Relaxed structures from a DFT study of Sb substituting for Si at the coincidence interface of tetragonal MoSi2(110) with O-terminated α-quartz SiO2(0001)

They can include metastable forms and reference structures, such as a clean host or a free molecule. Learned potentials proposed many of the starting structures, and made any amorphous part.

A periodic cell (Mo47O84SbSi128), relaxed in r2SCAN with the first 48 atoms held:
260
Lattice="13.5521 0 0 6.7438 11.755 0 -0.2335 0.089 22.9267" pbc="T T T"
Si 16.516 5.208 0.252
Si 14.206 8.975 0.281
Si 16.353 10.419 0.336
Si 7.395 2.476 0.444
Si 11.933 5.32 0.374
Si 7.378 5.059 0.493
Si 9.69 6.48 0.521
Si 7.354 10.395 0.459
Si 11.919 10.469 0.474
Mo 9.691 11.632 0.635
Si 2.939 2.711 0.666
Mo 9.672 3.852 0.741
Mo 14.16 3.919 0.703
Mo 7.372 7.801 0.739
Mo 16.52 7.82 0.676
Mo 18.681 11.581 0.721
Si 5.207 1.284 0.845
Mo 5.17 3.839 0.82
Si 14.221 6.475 0.783
Mo 11.906 7.844 0.814
Mo 14.148 11.671 0.774
Si 9.551 1.259 0.918
Si 5.196 6.381 0.853
Si 9.777 9.135 0.862
Si 18.684 9.075 0.961
Si 13.561 1.619 1.105
Si 11.735 5.017 20.385
Si 16.52 6.663 20.63
Si 7.005 3.799 20.745
Si 12.997 10.16 20.708
Si 10.858 0.272 20.845
Si 2.146 1.629 20.866
O 11.549 3.495 20.899
Si 7.978 8.313 20.953
O 2.802 5.294 21.49
O 13.618 8.91 21.526
O 2.365 0.235 21.636
O 16.378 7.924 21.607
O 7.434 2.557 21.688
O 6.739 5.064 21.739
O 11.591 6.006 21.662
O 17.234 10.795 21.851
O 12.468 11.173 21.883
O 11.331 1.356 22
O 8.478 7.139 22.009
O 7.2 9.367 21.969
O 1.94 2.75 22.056
Si 11.523 3.014 22.494
Si 4.03 0.562 2.939
Mo 1.801 1.885 2.883
Si 8.578 3.205 2.908
Si 13.051 3.307 2.928
Si 6.304 4.482 2.924
Si 10.809 4.503 2.856
Si 15.31 4.529 2.895
Mo 8.559 5.827 2.937
Si 10.822 7.13 2.942
Si 15.354 7.146 2.921
Si 8.517 8.41 2.933
Si 13.062 8.452 2.913
Si 8.553 11.035 2.888
Si 13.07 11.019 2.9
Si 17.55 11.034 2.884
Si 8.535 0.552 3.004
Mo 6.29 1.892 3.006
Mo 10.836 1.873 2.984
Si 4.048 3.229 2.961
Mo 4.037 5.83 3.007
Mo 13.074 5.841 2.964
Si 6.313 7.116 2.973
Si 17.537 8.42 3.014
Mo 6.299 9.727 3.011
Mo 10.789 9.742 3.018
Mo 15.327 9.728 3.002
Si 13.074 0.471 3.063
Si 5.189 1.245 5.18
Si 0.674 1.256 5.207
Si 9.718 1.258 5.199
Si 2.893 2.546 5.185
Si 7.437 2.551 5.215
Si 11.943 2.557 5.22
Mo 14.201 3.848 5.199
Mo 5.168 3.859 5.219
Mo 9.694 3.859 5.21
Si 2.899 5.168 5.22
Si 7.443 5.164 5.182
Si 11.944 5.166 5.215
Si 5.149 6.463 5.203
Si 9.666 6.45 5.183
Si 14.176 6.462 5.191
Mo 7.424 7.766 5.229
Mo 11.937 7.764 5.227
Mo 16.449 7.77 5.239
Si 5.167 9.083 5.23
Si 9.682 9.082 5.201
Si 14.202 9.092 5.187
Si 7.412 10.365 5.24
Si 11.93 10.38 5.223
Si 16.433 10.376 5.2
Mo 9.652 11.708 5.2
Mo 14.18 11.695 5.226
Mo 18.704 11.69 5.231
Si 4.039 0.575 7.417
Si 8.571 0.607 7.449
Mo 1.781 1.895 7.449
Si 4.055 3.213 7.449
Si 15.339 7.144 7.417
Si 13.061 0.602 7.46
Mo 6.304 1.892 7.454
Mo 10.812 1.914 7.456
Si 8.569 3.206 7.492
Si 13.067 3.192 7.544
Si 6.291 4.503 7.467
Si 10.801 4.468 7.544
Si 15.33 4.489 7.531
Mo 4.026 5.825 7.458
Mo 8.548 5.794 7.476
Mo 13.079 5.808 7.519
Si 6.288 7.123 7.48
Si 10.812 7.107 7.458
Si 8.547 8.409 7.482
Si 13.06 8.443 7.481
Si 17.62 8.463 7.532
Mo 6.284 9.709 7.472
Mo 10.796 9.728 7.457
Mo 15.318 9.751 7.474
Si 8.518 11.02 7.474
Si 17.583 11.043 7.479
Si 13.057 11.052 7.492
Si 5.133 1.261 9.632
Si 2.957 2.441 9.649
Mo 5.151 3.857 9.602
Si 14.289 6.572 9.628
Mo 9.591 11.662 9.633
Mo 18.707 11.683 9.644
Si 0.624 1.247 9.664
Si 9.759 1.269 9.708
Si 7.363 2.57 9.728
Si 7.421 5.106 9.722
Si 5.139 6.48 9.713
Si 9.63 6.485 9.666
Mo 7.428 7.732 9.716
Mo 11.963 7.818 9.681
Mo 16.47 7.849 9.687
Si 9.722 9.062 9.738
Si 16.432 10.467 9.727
Mo 14.142 11.744 9.69
Mo 9.655 3.831 9.796
Mo 14.383 3.781 9.8
Si 2.984 5.239 9.762
Si 14.209 9.182 9.771
Si 7.365 10.326 9.755
Si 11.849 10.401 9.753
Sb 12.058 5.084 10.133
Mo 5.137 9.142 10.287
Mo 11.97 2.257 10.786
Si 6.783 0.567 11.919
O 9.837 3.704 11.943
Si 2.127 3.965 11.862
Si 7.577 6.762 11.919
Si 16.638 8.75 11.921
Si 8.969 11.348 11.903
Si 12.353 7.677 12.006
O 3.557 3.253 12.341
O 5.443 1.312 12.524
O 18.242 8.842 12.545
O 12.53 1.911 12.597
O 13.654 7.029 12.743
O 8.691 5.941 12.775
O 9.667 10.189 12.787
O 7.647 11.756 12.769
O 6.257 6.688 12.917
O 15.749 9.649 12.927
O 15.323 4.949 13.115
O 7.677 0.249 13.24
Si 9.342 4.498 13.238
O 11.393 8.138 13.228
Si 4.517 2.382 13.336
Si 13.422 0.973 13.571
Si 5.522 7.929 13.647
Si 14.358 6.046 13.825
Si 10.482 9.32 13.855
Si 15.241 10.799 13.951
O 5.526 3.368 14.112
O 8.191 3.675 14.079
O 10.576 4.854 14.246
O 3.506 1.571 14.309
O 6.684 8.842 14.309
O 12.413 0.09 14.482
O 14.396 1.858 14.535
O 13.194 5.29 14.631
O 11.508 10.335 14.579
O 4.416 7.377 14.67
O 16.519 11.431 14.666
O 15.315 6.963 14.755
O 9.378 8.605 14.779
O 14.192 10.094 14.95
Si 6.871 3.55 15.01
Si 2.259 1.819 15.33
Si 11.741 5.113 15.331
Si 7.889 8.705 15.399
Si 17.883 11.734 15.47
Si 16.682 7.095 15.615
Si 12.734 10.245 15.637
O 6.662 4.905 15.862
O 6.98 2.275 16.011
O 2.448 3.259 16.013
O 10.906 1.369 16.249
O 11.419 6.467 16.167
O 7.645 7.35 16.202
O 11.881 3.843 16.322
O 7.853 10.004 16.334
O 2.308 0.619 16.408
O 3.386 5.714 16.399
O 12.501 8.919 16.496
O 18.133 10.501 16.49
O 12.686 11.605 16.484
O 16.533 8.359 16.61
Si 7.257 5.968 16.915
Si 6.558 1.191 17.138
Si 2.712 4.42 17.099
Si 11.323 2.606 17.195
Si 11.959 7.58 17.209
Si 8.487 11.136 17.284
O 8.614 5.36 17.542
Si 17.338 9.48 17.469
O 14.835 4.851 17.72
O 7.921 0.775 17.917
O 10.007 3.12 17.989
O 6.101 6.312 17.986
O 13.24 6.997 17.99
O 5.392 1.774 18.098
O 12.485 2.076 18.195
O 3.746 3.871 18.2
O 10.723 8.048 18.154
O 9.698 10.52 18.17
O 7.257 11.652 18.18
O 16.244 10.343 18.301
O 4.898 8.722 18.374
Si 9.352 4.448 18.648
Si 14.177 5.924 18.745
Si 15.335 11.51 18.976
Si 13.245 0.951 19.075
Si 4.538 2.762 19.061
Si 5.554 7.396 19.058
Si 10.352 9.334 19.073
O 10.561 5.314 19.302
O 15.385 6.701 19.467
O 8.221 4.046 19.719
O 13.213 5.123 19.754
O 11.721 9.81 19.775
O 14.133 10.846 19.804
O 9.57 0.625 19.947
O 3.435 1.95 19.929
O 4.437 6.667 19.939
O 6.862 7.819 19.919
O 18.892 11.824 19.897
O 0.762 1.685 20.031
O 5.607 3.512 19.999
O 9.25 8.906 20.183

A periodic cell (Mo47O84SbSi128), relaxed in r2SCAN with the first 48 atoms held:
260
Lattice="13.5521 0 0 6.7438 11.755 0 -0.2335 0.089 22.9267" pbc="T T T"
Si 16.516 5.208 0.252
Si 14.206 8.975 0.281
Si 16.353 10.419 0.336
Si 7.395 2.476 0.444
Si 11.933 5.32 0.374
Si 7.378 5.059 0.493
Si 9.69 6.48 0.521
Si 7.354 10.395 0.459
Si 11.919 10.469 0.474
Mo 9.691 11.632 0.635
Si 2.939 2.711 0.666
Mo 9.672 3.852 0.741
Mo 14.16 3.919 0.703
Mo 7.372 7.801 0.739
Mo 16.52 7.82 0.676
Mo 18.681 11.581 0.721
Si 5.207 1.284 0.845
Mo 5.17 3.839 0.82
Si 14.221 6.475 0.783
Mo 11.906 7.844 0.814
Mo 14.148 11.671 0.774
Si 9.551 1.259 0.918
Si 5.196 6.381 0.853
Si 9.777 9.135 0.862
Si 18.684 9.075 0.961
Si 13.561 1.619 1.105
Si 11.735 5.017 20.385
Si 16.52 6.663 20.63
Si 7.005 3.799 20.745
Si 12.997 10.16 20.708
Si 10.858 0.272 20.845
Si 2.146 1.629 20.866
O 11.549 3.495 20.899
Si 7.978 8.313 20.953
O 2.802 5.294 21.49
O 13.618 8.91 21.526
O 2.365 0.235 21.636
O 16.378 7.924 21.607
O 7.434 2.557 21.688
O 6.739 5.064 21.739
O 11.591 6.006 21.662
O 17.234 10.795 21.851
O 12.468 11.173 21.883
O 11.331 1.356 22
O 8.478 7.139 22.009
O 7.2 9.367 21.969
O 1.94 2.75 22.056
Si 11.523 3.014 22.494
Si 4.034 0.564 2.947
Mo 1.805 1.884 2.883
Si 8.579 3.204 2.908
Si 13.053 3.308 2.925
Si 6.307 4.481 2.925
Si 10.811 4.503 2.854
Si 15.315 4.529 2.894
Mo 8.56 5.829 2.932
Si 10.824 7.133 2.941
Si 15.358 7.149 2.92
Si 8.521 8.414 2.937
Si 13.065 8.455 2.918
Si 8.557 11.037 2.894
Si 13.073 11.02 2.906
Si 17.553 11.034 2.887
Si 8.536 0.552 3.008
Mo 6.294 1.89 3.009
Mo 10.841 1.872 2.98
Si 4.052 3.228 2.964
Mo 4.04 5.831 3.005
Mo 13.076 5.843 2.957
Si 6.315 7.117 2.973
Si 17.54 8.422 3.018
Mo 6.302 9.728 3.012
Mo 10.791 9.745 3.021
Mo 15.33 9.73 3.003
Si 13.08 0.472 3.067
Si 5.191 1.243 5.2
Si 0.679 1.256 5.215
Si 9.725 1.257 5.2
Si 2.9 2.546 5.189
Si 7.443 2.55 5.215
Si 11.951 2.559 5.209
Mo 14.21 3.845 5.186
Mo 5.172 3.858 5.216
Mo 9.701 3.859 5.197
Si 2.905 5.169 5.22
Si 7.449 5.165 5.186
Si 11.949 5.169 5.208
Si 5.155 6.463 5.202
Si 9.672 6.452 5.173
Si 14.185 6.466 5.181
Mo 7.425 7.767 5.224
Mo 11.945 7.767 5.217
Mo 16.455 7.771 5.239
Si 5.172 9.084 5.237
Si 9.691 9.088 5.226
Si 14.205 9.091 5.204
Si 7.418 10.367 5.246
Si 11.938 10.383 5.228
Si 16.44 10.377 5.202
Mo 9.656 11.713 5.209
Mo 14.186 11.694 5.238
Mo 18.71 11.691 5.234
Mo 10.826 1.927 7.445
Si 15.329 7.136 7.439
Mo 10.778 9.712 7.44
Si 4.044 0.543 7.461
Si 8.587 0.614 7.46
Si 13.067 0.607 7.471
Mo 1.779 1.903 7.456
Mo 6.314 1.907 7.455
Si 4.059 3.206 7.451
Si 8.59 3.212 7.495
Si 13.072 3.198 7.526
Si 6.304 4.504 7.467
Si 10.826 4.484 7.524
Si 15.33 4.497 7.511
Mo 4.03 5.822 7.454
Mo 8.561 5.788 7.467
Mo 13.089 5.802 7.476
Si 6.294 7.116 7.482
Si 10.819 7.108 7.453
Si 8.545 8.401 7.466
Si 13.046 8.45 7.503
Si 17.624 8.458 7.536
Mo 6.282 9.709 7.489
Mo 15.334 9.74 7.476
Si 8.524 11.027 7.499
Si 13.063 11.048 7.543
Si 17.593 11.05 7.499
Si 5.147 1.284 9.609
Mo 5.151 3.868 9.599
Si 9.697 9.007 9.645
Mo 18.715 11.688 9.648
Mo 7.474 0.037 9.683
Si 9.808 1.278 9.722
Si 14.153 1.261 9.686
Si 2.938 2.461 9.65
Si 7.392 2.588 9.718
Si 7.464 5.1 9.712
Si 12.049 5.067 9.749
Si 2.965 5.235 9.723
Si 9.722 6.427 9.68
Si 5.141 6.459 9.725
Si 14.203 6.465 9.703
Mo 7.447 7.71 9.708
Mo 11.966 7.707 9.682
Mo 16.469 7.827 9.69
Si 14.248 9.134 9.705
Si 16.441 10.474 9.746
Mo 9.563 11.684 9.688
Mo 14.31 3.823 9.788
Mo 9.741 3.856 9.778
Si 7.376 10.321 9.776
Mo 5.148 9.119 10.207
Mo 11.949 2.495 10.796
Sb 11.899 10.372 10.766
Si 6.777 0.579 11.934
O 10.03 3.686 11.933
Si 15.585 3.949 11.878
Si 7.615 6.73 11.91
Si 16.649 8.727 11.918
Si 8.853 11.313 11.933
Si 12.22 7.511 12.022
O 3.506 3.286 12.331
O 5.468 1.411 12.505
O 18.251 8.809 12.521
O 12.479 2.006 12.604
O 8.726 5.864 12.724
O 13.545 6.997 12.815
O 7.526 11.778 12.75
O 6.311 6.681 12.926
O 15.77 9.641 12.922
O 9.483 10.137 12.865
O 15.278 4.951 13.125
Si 9.401 4.442 13.211
O 11.215 8.026 13.191
O 7.651 0.221 13.256
Si 4.498 2.432 13.322
Si 13.348 1.032 13.563
Si 5.519 7.903 13.634
Si 14.315 6.028 13.862
Si 10.381 9.244 13.858
O 8.199 3.615 13.992
Si 15.208 10.759 13.953
O 5.506 3.412 14.117
O 3.493 1.596 14.287
O 10.568 4.821 14.284
O 6.638 8.833 14.342
O 12.329 0.15 14.466
O 14.373 1.864 14.527
O 4.394 7.321 14.621
O 11.445 10.241 14.557
O 13.193 5.241 14.696
O 16.454 11.393 14.727
O 15.289 6.951 14.765
O 9.322 8.527 14.831
O 14.135 10.02 14.9
Si 6.892 3.548 14.968
Si 2.243 1.831 15.312
Si 11.728 5.092 15.372
Si 7.836 8.707 15.436
Si 17.835 11.738 15.485
Si 16.674 7.081 15.597
Si 12.688 10.214 15.6
O 6.74 4.919 15.812
O 6.985 2.283 15.989
O 2.429 3.273 15.992
O 11.408 6.464 16.18
O 10.848 1.363 16.28
O 7.564 7.398 16.303
O 7.837 10.048 16.308
O 2.307 0.64 16.403
O 11.853 3.832 16.373
O 3.382 5.715 16.407
O 12.666 11.616 16.387
O 12.474 8.931 16.529
O 18.145 10.51 16.499
O 16.55 8.365 16.569
Si 7.259 5.956 16.93
Si 6.556 1.171 17.093
Si 2.713 4.413 17.096
Si 11.292 2.586 17.228
Si 11.951 7.575 17.224
Si 8.492 11.151 17.276
O 8.632 5.366 17.541
Si 17.354 9.463 17.456
O 14.843 4.838 17.737
O 7.911 0.717 17.872
O 9.984 3.103 18.029
O 6.098 6.223 18.023
O 13.243 6.988 17.985
O 5.404 1.745 18.081
O 9.704 10.509 18.147
O 12.466 2.051 18.208
O 3.758 3.842 18.174
O 10.72 8.031 18.182
O 7.276 11.655 18.195
O 4.917 8.676 18.335
O 16.256 10.308 18.306
Si 9.352 4.455 18.658
Si 14.18 5.92 18.748
Si 4.549 2.738 19.046
Si 15.34 11.485 18.958
Si 13.247 0.941 19.087
Si 5.564 7.361 19.053
Si 10.349 9.335 19.073
O 10.569 5.316 19.299
O 15.387 6.704 19.466
O 8.221 4.071 19.731
O 13.216 5.125 19.761
O 11.718 9.819 19.774
O 14.139 10.84 19.806
O 9.578 0.611 19.924
O 3.437 1.941 19.922
O 4.439 6.665 19.95
O 6.87 7.808 19.91
O 18.902 11.808 19.914
O 0.758 1.691 20.039
O 5.616 3.492 19.985
O 9.244 8.923 20.187

A periodic cell (Mo47O84SbSi128), relaxed in r2SCAN with the first 48 atoms held:
260
Lattice="13.5521 0 0 6.7438 11.755 0 -0.2335 0.089 22.9267" pbc="T T T"
Si 16.516 5.208 0.252
Si 14.206 8.975 0.281
Si 16.353 10.419 0.336
Si 7.395 2.476 0.444
Si 11.933 5.32 0.374
Si 7.378 5.059 0.493
Si 9.69 6.48 0.521
Si 7.354 10.395 0.459
Si 11.919 10.469 0.474
Mo 9.691 11.632 0.635
Si 2.939 2.711 0.666
Mo 9.672 3.852 0.741
Mo 14.16 3.919 0.703
Mo 7.372 7.801 0.739
Mo 16.52 7.82 0.676
Mo 18.681 11.581 0.721
Si 5.207 1.284 0.845
Mo 5.17 3.839 0.82
Si 14.221 6.475 0.783
Mo 11.906 7.844 0.814
Mo 14.148 11.671 0.774
Si 9.551 1.259 0.918
Si 5.196 6.381 0.853
Si 9.777 9.135 0.862
Si 18.684 9.075 0.961
Si 13.561 1.619 1.105
Si 11.735 5.017 20.385
Si 16.52 6.663 20.63
Si 7.005 3.799 20.745
Si 12.997 10.16 20.708
Si 10.858 0.272 20.845
Si 2.146 1.629 20.866
O 11.549 3.495 20.899
Si 7.978 8.313 20.953
O 2.802 5.294 21.49
O 13.618 8.91 21.526
O 2.365 0.235 21.636
O 16.378 7.924 21.607
O 7.434 2.557 21.688
O 6.739 5.064 21.739
O 11.591 6.006 21.662
O 17.234 10.795 21.851
O 12.468 11.173 21.883
O 11.331 1.356 22
O 8.478 7.139 22.009
O 7.2 9.367 21.969
O 1.94 2.75 22.056
Si 11.523 3.014 22.494
Si 4.03 0.561 2.941
Mo 1.801 1.883 2.881
Si 8.575 3.202 2.906
Si 13.05 3.307 2.923
Si 6.303 4.481 2.924
Si 10.807 4.501 2.853
Si 15.311 4.53 2.894
Mo 8.556 5.827 2.934
Si 10.822 7.13 2.938
Si 15.355 7.147 2.924
Si 8.514 8.41 2.932
Si 13.062 8.453 2.917
Si 8.551 11.034 2.888
Si 13.071 11.018 2.904
Si 17.547 11.031 2.888
Si 8.533 0.549 3.007
Mo 6.29 1.889 3.01
Mo 10.835 1.869 2.984
Si 4.048 3.229 2.961
Mo 4.035 5.832 3.01
Mo 13.075 5.842 2.96
Si 6.31 7.115 2.974
Si 17.534 8.421 3.021
Mo 6.295 9.725 3.015
Mo 10.789 9.743 3.019
Mo 15.326 9.727 3.015
Si 13.072 0.469 3.062
Si 5.189 1.243 5.184
Si 0.672 1.255 5.203
Si 9.716 1.254 5.2
Si 2.894 2.545 5.181
Si 7.435 2.549 5.219
Si 11.943 2.555 5.207
Mo 14.203 3.845 5.188
Mo 5.167 3.858 5.219
Mo 9.692 3.855 5.198
Si 7.442 5.161 5.183
Si 11.942 5.165 5.198
Si 16.452 5.17 5.225
Si 9.663 6.448 5.172
Si 5.147 6.462 5.208
Si 14.18 6.464 5.188
Mo 7.42 7.765 5.23
Mo 11.935 7.766 5.224
Si 5.164 9.08 5.238
Si 9.677 9.08 5.195
Si 14.202 9.09 5.204
Si 7.409 10.363 5.24
Si 11.929 10.38 5.23
Si 16.427 10.37 5.226
Mo 9.649 11.707 5.202
Mo 14.182 11.689 5.243
Mo 18.703 11.687 5.235
Mo 16.446 7.771 5.259
Si 4.033 0.578 7.417
Mo 1.773 1.901 7.443
Mo 10.816 1.922 7.447
Si 4.051 3.21 7.448
Si 10.798 7.101 7.439
Si 8.57 0.615 7.467
Si 13.064 0.605 7.461
Mo 6.302 1.896 7.459
Si 8.581 3.207 7.494
Si 13.062 3.191 7.517
Si 6.296 4.501 7.47
Si 10.813 4.478 7.513
Si 15.324 4.493 7.514
Mo 4.025 5.816 7.468
Mo 8.552 5.787 7.466
Mo 13.076 5.794 7.478
Si 6.294 7.113 7.487
Si 15.326 7.141 7.472
Si 8.544 8.403 7.48
Si 13.044 8.42 7.489
Mo 6.28 9.705 7.486
Mo 10.785 9.725 7.456
Mo 15.313 9.75 7.528
Si 8.51 11.021 7.474
Si 13.056 11.047 7.514
Si 17.596 11.052 7.48
Si 17.62 8.448 7.556
Si 5.121 1.275 9.639
Si 2.926 2.454 9.636
Mo 5.151 3.851 9.599
Mo 9.564 11.677 9.632
Mo 18.724 11.702 9.64
Mo 7.391 0.048 9.717
Si 9.804 1.287 9.723
Si 14.147 1.255 9.67
Si 7.381 2.592 9.728
Si 12.032 5.034 9.734
Si 7.466 5.097 9.72
Si 5.169 6.448 9.724
Si 9.708 6.419 9.677
Si 14.185 6.353 9.696
Mo 7.461 7.71 9.72
Mo 11.907 7.715 9.67
Mo 16.505 7.791 9.726
Si 9.704 9.026 9.732
Si 11.739 10.425 9.722
Si 16.538 10.501 9.682
Mo 9.737 3.848 9.77
Mo 14.299 3.79 9.782
Si 2.978 5.211 9.754
Si 7.371 10.322 9.765
Mo 5.152 9.119 10.242
Sb 14.175 9.151 10.2
Mo 11.958 2.488 10.792
Si 6.779 0.619 11.932
O 10.05 3.676 11.934
Si 15.613 3.936 11.86
Si 7.657 6.734 11.918
Si 8.935 11.37 11.902
Si 12.229 7.504 12.004
Si 16.74 8.73 11.962
O 3.514 3.242 12.33
O 5.437 1.333 12.546
O 18.337 8.82 12.549
O 12.502 1.99 12.597
O 0.864 0.054 12.74
O 8.787 5.88 12.723
O 13.549 6.937 12.777
O 9.619 10.218 12.812
O 6.366 6.672 12.953
O 15.863 9.651 12.969
O 15.296 4.918 13.121
O 7.664 0.205 13.23
Si 9.44 4.449 13.211
O 11.303 8.106 13.187
Si 4.504 2.414 13.337
Si 13.394 1.036 13.551
Si 5.591 7.903 13.661
Si 14.346 6.015 13.845
Si 10.473 9.33 13.837
O 8.23 3.639 13.999
Si 15.267 10.791 13.958
O 5.543 3.404 14.079
O 3.514 1.605 14.331
O 10.62 4.819 14.274
O 6.715 8.842 14.342
O 12.397 0.135 14.462
O 14.393 1.889 14.522
O 11.562 10.318 14.505
O 4.454 7.34 14.648
O 13.24 5.26 14.728
O 15.34 6.966 14.703
O 16.502 11.487 14.688
O 9.406 8.649 14.826
O 14.224 10.065 14.948
Si 6.911 3.557 14.957
Si 2.247 1.839 15.331
Si 11.762 5.108 15.377
Si 7.914 8.719 15.436
Si 17.885 11.761 15.469
Si 16.7 7.093 15.581
Si 12.753 10.245 15.603
O 6.732 4.921 15.806
O 6.998 2.289 15.975
O 2.431 3.272 16.026
O 11.418 6.484 16.165
O 7.685 7.36 16.235
O 10.919 1.385 16.269
O 2.293 0.63 16.401
O 11.876 3.864 16.397
O 3.381 5.723 16.391
O 7.845 10.013 16.371
O 12.696 11.624 16.425
O 12.488 8.942 16.489
O 18.143 10.516 16.474
O 16.553 8.372 16.558
Si 7.282 5.964 16.907
Si 6.562 1.202 17.102
Si 2.707 4.435 17.104
Si 11.319 2.607 17.235
Si 11.955 7.6 17.207
Si 8.491 11.154 17.298
Si 17.346 9.482 17.442
O 8.627 5.343 17.541
O 14.833 4.872 17.724
O 7.91 0.769 17.902
O 9.995 3.098 18.026
O 6.111 6.295 17.972
O 13.235 7.019 17.994
O 5.39 1.789 18.058
O 10.716 8.064 18.15
O 12.481 2.078 18.23
O 3.744 3.884 18.201
O 9.71 10.545 18.178
O 7.268 11.666 18.201
O 4.902 8.709 18.343
O 16.243 10.337 18.275
Si 9.355 4.444 18.66
Si 14.171 5.942 18.747
Si 4.538 2.761 19.046
Si 5.559 7.387 19.042
Si 15.334 11.503 18.96
Si 13.245 0.951 19.096
Si 10.349 9.346 19.074
O 10.565 5.315 19.301
O 15.38 6.714 19.473
O 8.223 4.06 19.731
O 13.211 5.133 19.753
O 11.72 9.811 19.779
O 14.135 10.84 19.798
O 9.575 0.613 19.932
O 3.432 1.947 19.915
O 4.433 6.668 19.925
O 6.862 7.816 19.914
O 18.898 11.811 19.91
O 5.613 3.498 19.989
O 0.754 1.693 20.051
O 9.245 8.913 20.18
